Calculated properties

| crystal | case | theory | remark | shortest bond length of the C atom, to N [Å] | net Bader charge of the C atom [e] |
|---|---|---|---|---|---|
| interstitial C in a stack of amorphous HfO2 between TiN(001) electrodes with 5.2 more O per nm² | in the electrode's outer plane at interface 1, 8.6×10¹³ per cm² | r²SCAN | one site in one model; includes another atom's leaving its site | 1.32 | -0.45 |